First-principles data

Formula & Symmetry & System & Method & Remark & Result \\
\hline
CoC2N2S2 & C2/m, No. 12 & 2D sheet, layer count 1 & r2SCAN+rVV10 & doubtful & electron affinity (EA) 5.18 eV \\
intermetallic HfTi3 & Imm2, No. 44 & - & PBEsol & - & average volume per atom 17.9 Å^3/atom \\
yttrium aluminum nitride (YAlN2) & P4/mmm, No. 123 & - & PBE & - & stiffness matrix element C44 144.0 GPa \\
Sb3Al3P2As4 & Cm, No. 8 & - & PBEsol & - & average distance d_avg from Al to the 4 nearest atoms 2.448 Å \\